DFT results

[OFR2] Sr2Cu4ZnSi3 [C222]: average DOS within approximately ±0.4 eV of the Fermi level = 0.401 states/eV per atom
[r2SCAN] SrCu2O3 [Cmmm], H_O center (6-fold site), 1 in 18: unit-cell parameter a = 3.959 Å, unit cell dimension b = 11.33 Å, unit cell dimension c = 3.527 Å, average distance from the dopant site to its 2 nearest neighbors = 1.749 Å, change in cell volume per atom = -0.015 %
[PET-OMat-S (machine-learned potential)] Y2CuTe [Cmcm]: compression modulus = 62 GPa
[PBEsol] SrPdGa2(11-20) surface [R-3m], 6.5 Å film: electron work function = 3.71 eV
[LDA] Sc2Zn(100) surface [I4/mmm], 4.9 Å film (remark: doubtful: it includes the strain energy of another functional's geometry): surface formation energy = 1.72 J/m2
[PBEsol] Pt5Ni(010) surface [Cmmm], 5.8 Å film: net spin moment = 0.29 μ_B/atom
[HSE06] Fe8Al2Si [C2/m], (001) surface, 15.8 Å film: theoretical band gap Eg = 0.00 eV
[PBEsol] Pd6Ge2As [P31m]: average DOS within approximately ±0.4 eV of the Fermi level = 0.242 states/eV per atom
[HSE06] SnGe3O8 [Pmmm], Si_Ge center (site 3 of 3), 1 in 9: theoretical max. energy gap near EF = 3.287 eV, theoretical HOMO-LUMO energy gap ΔEHL = 3.287 eV
[HSE06] NbW4Mo [C2/m], (100) surface, 11.7 Å film: theoretical band gap Eg = 0.00 eV
[PET-OMAD-S (machine-learned potential)] Cs2CaCl2IBr [Cmcm]: compression modulus = 16 GPa
[SG4] Y2BiTe(11-20) surface [R-3m], 10.9 Å film: electron work function = 3.16 eV
[PBEsol] Cd5Hg3S4Se4 [R3m], Se_i^{0} center, 48-atom cell, from the pure elements: formation energy = 1.23 eV
[BEEF-vdW] YSc2N3(100) surface [Pmmn], 4.9 Å film: electron work function = 3.35 eV
[r2SCAN+D3(BJ)-ATM+SOC] TiTaCu2Ge4 [P4mm], neutral Ge vacancy (next to 4 Ge, 2 Ta and 2 Ti), 32-atom cell: average DOS within approximately ±0.4 eV of the Fermi level = 0.329 states/eV per atom
[PBEsol+DMFT] Ca2PtPd3Ga4 [P-4m2]: maximum PM-phase persistent d-shell moment = 0.010 μB, largest equal-time local magnetic moment of any d shell = 0.719 μB
[evGW0@r2SCAN] Cd3Zn2S3Te2 [Cm]: theoretical max. energy gap near EF = 1.543 eV, theoretical HOMO-LUMO energy gap ΔEHL = 1.543 eV
[r2SCAN+SOC] ω-Ti, Ag_Ti center (14-fold site), 1 in 36 (remark: doubtful: the average over energy may be far from the value at the Fermi level itself, and can even change the other way): average DOS within approximately ±0.4 eV of the Fermi level = 1.048 states/eV per atom
[r2SCAN] MnFe2PtNi2(110) surface [P4mm], 3.7 Å film (remark: not the ground state; doubtful: it includes the strain energy of another functional's geometry): surface formation energy = 2.10 J/m2
[optPBE-vdW] InSn3Se4 [P4/mmm], V_Se^{0} center (next to 6 Sn), 32-atom cell, from the pure elements (remark: doubtful: it includes the strain energy of another functional's geometry): formation energy = 1.82 eV
[BEEF-vdW] GaBAs2 [P3m1], N_As center (site 3 of 6), 1 in 24: theoretical HOMO-LUMO energy gap ΔEHL = 0.064 eV
[r2SCAN+D3(BJ)] famatinite (Cu3SbS4), Ru_Sb center, 1 in 4: ΔE_sub = -0.20 eV
[r2SCAN+rVV10] Ge6SSeTe4 [P3m1], P_S center, 1 in 4: theoretical max. energy gap near EF = 0.309 eV, theoretical HOMO-LUMO energy gap ΔEHL = 0.000 eV
[r2SCAN+rVV10] FeSi-type PtAl: average volume per atom = 14.4 A^3/atom
[HSE06] Ti2Ru(110) surface [Cmcm], 8.9 Å film: electron work function = 3.31 eV
[r2SCAN+rVV10] SrYAgSSe2 [Cmcm]: formation enthalpy = -1.83 eV/atom
[r2SCAN] PtPdCu2 [Fm-3m]: average DOS within approximately ±0.2 eV of the Fermi level = 1.139 states/eV per atom, average Fermi velocity = 2.137 10⁵ m/s
[HSEsol] Ca2Cu3Al [P6_3/mmc]: average DOS within approximately ±0.4 eV of the Fermi level = 0.372 states/eV per atom
[SOGGA] HfAuAg(110) surface [P4/mmm], 5.0 Å film: electron work function = 4.43 eV
[PBEsol] ZrSnS4(110) surface [Imma], 5.1 Å film: EA = 4.84 eV
[r2SCAN+D3(BJ)] LaFAt2 [R3m]: effective mass of electrons = 1.14 m₀
[r2SCAN+D3(BJ)-ATM] Mg3Pd [P6_3cm], O_i^{0} center, 24-atom cell, Mg-rich (remark: doubtful: it includes the strain energy of another functional's geometry): formation energy = -4.02 eV